Simulation summary

compound	symmetry	case	theory	remark	result
the reaction BH3* → BH2* + H* on Rh(100)	-	-	rev-vdW-DF2	-	B-H separation at the saddle point for the dissociating bond 1.75 Å; imaginary frequency of the transition state (magnitude, rigid slab) 459 cm^-1; q_Bader(ads) at the TS 0.01 e; ZPVE correction to the forward barrier height -0.06 eV
HfO₄Zr	Pc	Ga replacing Hf complexed with N replacing O, polar orthorhombic phase, Hf and Zr in alternate (001) planes, charge -1, spin 1/2, on the O site with 2 Hf and 1 Zr at a mean 2.11 Å, about C1 symmetry, nucleus: O with 2 Zr at 2.05 to 2.15 Å and 1 Hf at 2.13 Å, 2.86 Å from the atom with the most spin	r²SCAN on HSE06 geometries	this charge is never the stable one	e²qQ/h for ¹⁷O 1.71 MHz; ∫(ρ↑ − ρ↓) dV over the atom's Voronoi cell 0.021 electrons
monoclinic HfO₂	P2₁/c	Nb replacing Hf complexed with a N interstitial, charge +1, spin 1/2, about C1 symmetry, nucleus: O with 1 Nb at 1.98 Å and 2 Hf at 2.10 to 2.14 Å, 2.9 Å from the atom with the most spin	PBEsol on HSE06 geometries	this charge is never the stable one; the sign means little, as η is near 1	e²qQ/h for ¹⁷O -1.86 MHz
oxygen interstitial (O_i) in amorphous In-Ga oxide with In:Ga = 1:5	-	at a site where it rests at charge 0 as a peroxide ion, with O bonded to Ga at 2.00 Å, Ga at 2.09 Å, and O bonded to Ga at 1.87 Å, Ga at 1.99 Å, Fermi level at the conduction band minimum, against ½O2	HSE06 (relaxed in HSE06)	a learned potential made the glass; not checked against measurements, and a related check on crystals missed; one site in one model; includes a lasting rearrangement of the glass	defect formation energy E^f[X^q] for q = 0 1.12 eV
alpha-quartz O₂Si	-	F replacing O complexed with Sn replacing Si, in its lowest form at each charge	HSE06	the supercell may bias an open shell's anisotropy; not checked against measurements	rate of change of formation energy with (001) in-plane biaxial tensile strain at charge 0 -123 meV/%; rate of change of the formation energy with uniaxial-stress tensile strain along [100], q = 0, lowest value over orientations -83 meV/%; highest slope of formation energy vs. tensile strain among defect orientations, uniaxial stress along [100], charge 0 -35 meV/%
the reaction MoO(acac)2(OH)* → MoO2(acac)2* + H* on Mo(111)	-	acac: acetylacetonate	harmonic transition-state theory on rev-vdW-DF2	this method missed its lab check on barriers; close to its periodic image, so may depend on the cell's size; the barrier may be far too high, as the path may not begin at the reactant's lowest pose	base-10 logarithm of the forward reaction rate constant in s⁻¹ at 200 °C -3.7; base-10 logarithm of the forward reaction rate constant in s⁻¹ at 300 °C -0.7; base-10 logarithm of the forward reaction rate constant in s⁻¹ at 400 °C 1.4
N(CH₃)₂* → CH₃NCH₂* + H* on N-precovered, Si-terminated NbSi₂(101̄2) (5.9 N/nm²)	-	1.53 nm² cell	r²SCAN+rVV10//rev-vdW-DF2	the same calculation in rev-vdW-DF2 missed its lab check on clean surfaces' barriers; the surface itself rearranges; the layer has a lower arrangement that the search missed; the barrier may be too low, as DFT didn't follow the whole path	activation energy (Ea) relative to the adsorbed reactant state 1.47 eV
a-InZnO (In:Zn = 1:2)	-	In atom (bonded to 4 O; to 5 O without the defect; 1.81 Å from the defect) at an O vacancy (charge 0; the missing O was bonded to 2 In and 1 Zn; nearest metals Zn at 1.6 Å, In at 1.7 Å, In at 1.8 Å, In at 3.3 Å and Zn at 3.6 Å)	HSE06 on r²SCAN geometries	such values missed their lab check, which had only other elements; a learned potential made the glass	¹¹⁵In quadrupole coupling C_Q (eQV_zz/h) -118 MHz
reaction Cu(hfac)(vtms)(g) + 7 (CH3)2NNH2(g) → Cu(s) + vtms(g) + 7 CH3NCH2(g) + 3 HCN(g) + 2 CO(g) + 13/2 H2(g) + 2 N2(g) + 6 HF(g)	-	hfac: hexafluoroacetylacetonate, vtms: vinyltrimethylsilane, SiC5H12	CCSD(T) with measured sublimation enthalpies	-	change in enthalpy on reaction, ΔH, at 298 K 1.51 eV
hydroxylated bixbyite In₂O₃(111) (3.4 bridging OH nm⁻²)	-	reaction O-GaEt2* + H2O → O-GaEt(OH)* + C2H6 (co-reactant's ligand exchange; following O-H* + GaEt3 → O-GaEt2* + C2H6; the grafted Ga is bonded to one O and one OH of the surface), 1.78 nm² cell	r²SCAN+rVV10	not checked against measurements	E_ads before reaction (negative = bound) -1.16 eV; E(separated products) − E(separated reactants) -0.88 eV; reaction energy at the most stable site found, from separated reactants to separated products -1.19 eV; reaction energy excluding product desorption (separated reactants to adsorbed products) -1.19 eV; desorption energy of the gaseous product 0.31 eV
the intermediate in the aqueous cleavage of the Si-N bond of Si(SiH3)3-NHSiH3 (a cluster model of silicon-rich nitride) by HF	-	3 further explicit waters, etchant at 1 mol/L, associative path; at this point: adduct	ωB97M-V/SMD//B3LYP-D4	-	Wiberg bond order between the central Si and the leaving N 0.33; IAO atomic charge at the Si centre 0.48 e; IAO atomic charge on the departing N atom -0.96 e; Si–F Wiberg index for the newly created bond 0.40
the reaction Ir(MeCp)(chd)* → Ir(MeCp)* + chd* on Ir(211) precovered with 7.7 O per nm²	-	1.82 nm² cell, chd: 1,3-cyclohexadiene	harmonic transition-state theory on optB88-vdW//rev-vdW-DF2	the same calculation in rev-vdW-DF2 missed its lab check on clean surfaces' barriers; the barrier may be far too high, as the path may not begin at the reactant's lowest pose; any barrier to entering the layer is left out; DFT didn't follow the whole path; may be too fast, as any rise to the separated fragments isn't counted	decadic logarithm of the reactive sticking coefficient at 300 °C in the absence of blocking by the layer 0.0
O vacancy with added 2 H near the interface of amorphous Al2O3 on ZnO(11-20)	-	0.5 Å into the amorphous Al2O3 from interface 1	r²SCAN	one site in one model; a lower structure may be missing; the passivant doesn't stay bonded at the defect; includes a wider rearrangement of the stack; not checked against measurements	binding energy (positive if bound) relative to 2 separate atoms of interstitial H 4.2 Å into the amorphous Al2O3 (Fermi level at the VBM of ZnO) -4.69 eV
interstitial N at the coincidence interface of Si-terminated CoSi2(111) with β-Si3N4(0001)	-	one solute atom per 0.49 nm², matched at 4:1 surface cells, rotated by 0°, Si3N4 strained by -1.2% and -1.2%	r²SCAN	not checked against measurements; an idealized interface, with no sites tried inside the Si3N4; depends on the coverage, as the cell is narrow	segregation energy from its most stable form, which pushes one Co off its site into an interstice, in bulk CoSi2 (negative if bound) (most stable site) -1.71 eV
fluorinated Ia-3 Y₂O₃(111) carrying 9.3 F per square nanometre	-	etch step *YF2 + *O + HF(g) + H2O(g) → *YF2-F + *O-H + H2O(g) (HF splitting its H-F bond over YF2 and O, with H2O as the proton's relay), at a site with one Y that starts bonded to O at 2.20, O at 2.22, O at 2.28, O at 2.33, F at 2.29 and F at 2.38 Å, 1.94 nm² cell	r²SCAN+rVV10	the surface has many forms, and lower ones may exist	ΔE_ZPE (coadsorption of both molecules, before reaction) 0.18 eV; zero-point energy correction to the reaction energy from separated reactants to separated products 0.11 eV
a 6-atom Sb cluster on Al(111)	-	unreacted with the surface	RPBE	the same calculation in r2SCAN+rVV10 missed its lab check	energy change on going from the flat-lying to the heaped or upright form 0.47 eV